Computed values

CsNaSeF6 in P312, under biaxial strain of +1% in the (0001) plane / DFT-PBEsol / energy relative to the unstrained cell: 0.465 meV/atom / mean in-plane stress, positive in tension: 0.365 GPa
magnesium orthogermanate in Imma, uniaxially strained by -1% along [001] / GAM / energy relative to the unstrained cell: 0.681 meV/atom / uniaxial stress, positive in tension: -1.715 GPa
wurtzite cadmium selenide, under biaxial strain of -1% in the (11-20) plane / PBEsol+D3(BJ) / energy relative to the unstrained cell: 1.186 meV/atom / mean in-plane stress, positive in tension: -0.636 GPa
Ag2HgGeSe2Te2 in Fmm2, uniaxially strained by -1.5% along [100] / DFT (LDA) / energy relative to the unstrained cell: 0.761 meV/atom / uniaxial stress, positive in tension: -0.578 GPa
4H-silicon carbide, (11-20)-plane biaxial strain: -1.5%, cell clamped out of plane / PET-OMAD-S (machine-learned potential) / energy relative to the unstrained cell: 8.333 meV/atom / mean in-plane stress, positive in tension: -8.845 GPa
Na4AuIBrCl in P2/m, under uniaxial strain of +1.6% in the [001] direction, other dimensions fixed / DFT (LDA) / energy relative to the unstrained cell: 0.875 meV/atom / uniaxial stress, positive in tension: 0.686 GPa
Ti2Pt2S3Se5 in Pm, uniaxially strained by +2.25% along [001] / r2SCAN+D3(BJ) / energy relative to the unstrained cell: 0.768 meV/atom / uniaxial stress, positive in tension: 0.549 GPa
BeZn3Te4 in P-4m2, under biaxial strain of -1.2% in the (100) plane / SevenNet-l3i5 (machine-learned potential) / energy relative to the unstrained cell: 2.242 meV/atom / mean in-plane stress, positive in tension: -1.073 GPa
LiRhF4 in Cmmm, +1.2% uniaxial strain along [010] / PET-MAD-S 1.6 (machine-learned potential) / energy relative to the unstrained cell: 0.211 meV/atom / uniaxial stress, positive in tension: 0.475 GPa
Mg2Al2S3Te2 in P-3m1, (0001)-plane biaxial strain: -2.4%, cell clamped out of plane / rVV10 / energy relative to the unstrained cell: 10.77 meV/atom / mean in-plane stress, positive in tension: -3.075 GPa
NaCl-type magnesium selenide, uniaxially strained by +1.2% along [001] / DFT-PBEsol / energy relative to the unstrained cell: 0.764 meV/atom / uniaxial stress, positive in tension: 1.303 GPa
silicon monotelluride in Cmc21, under biaxial strain of -2% in the (010) plane / PET-OMAD-S+D3(BJ) (machine-learned potential) (remark: doubtful: it relaxed to a cell whose proportions differ from the given one's by over 8%) / energy relative to the unstrained cell: 4.640 meV/atom / mean in-plane stress, positive in tension: -1.441 GPa
rutile GeO2 in P42/mnm, +0.8% uniaxial strain along [001] / SevenNet-l3i5 (machine-learned potential) / energy relative to the unstrained cell: 0.715 meV/atom / uniaxial stress, positive in tension: 2.927 GPa
PtPd2 in P-3m1, under biaxial strain of +1% in the (0001) plane / EAM (force field) / energy relative to the unstrained cell: 3.125 meV/atom / mean in-plane stress, positive in tension: 3.325 GPa
NaAlAsH in P63mc, uniaxially strained by +1% along [11-20] / PET-OMAD-S (machine-learned potential) / energy relative to the unstrained cell: 0.463 meV/atom / uniaxial stress, positive in tension: 0.815 GPa
beta-PbO2 in P42/mnm, -1.5% uniaxial strain along [100] / DFT-r2SCAN / energy relative to the unstrained cell: 0.592 meV/atom / uniaxial stress, positive in tension: -0.913 GPa
CsLiCu2Br4 in I222, under uniaxial strain of +1% in the [100] direction, other dimensions fixed / vdW-DF3-opt1 / energy relative to the unstrained cell: -0.040 meV/atom / uniaxial stress, positive in tension: 0.237 GPa
AgSnGaF6 in P3, +3% biaxial strain in the (0001) plane / DFT-PBEsol / energy relative to the unstrained cell: 6.577 meV/atom / mean in-plane stress, positive in tension: 2.411 GPa
LaHfNbO6 in P-31c, under biaxial strain of +1% in the (0001) plane / r2SCAN+D3(BJ)-ATM / energy relative to the unstrained cell: 2.641 meV/atom / mean in-plane stress, positive in tension: 2.965 GPa
KGaSnS4 in I-4, +1.5% biaxial strain in the (001) plane / TM / energy relative to the unstrained cell: 1.531 meV/atom / mean in-plane stress, positive in tension: 0.683 GPa
RbLiBr2 in Immm, uniaxially strained by -1.5% along [100] / MACE-MPA-0 (machine-learned potential) / energy relative to the unstrained cell: 0.538 meV/atom / uniaxial stress, positive in tension: -0.345 GPa
CsInBr3 in Imm2, under biaxial strain of -3% in the (001) plane / DFT-PBEsol / energy relative to the unstrained cell: 5.185 meV/atom / mean in-plane stress, positive in tension: -0.699 GPa
ZnHfN2 in I-42d, under biaxial strain of +0.8% in the (001) plane / DFT-r2SCAN / energy relative to the unstrained cell: 0.811 meV/atom / mean in-plane stress, positive in tension: 1.194 GPa
ZrSiC2 in P3m1, under biaxial strain of +2.4% in the (0001) plane / DFT-PBEsol / energy relative to the unstrained cell: 9.102 meV/atom / mean in-plane stress, positive in tension: 4.652 GPa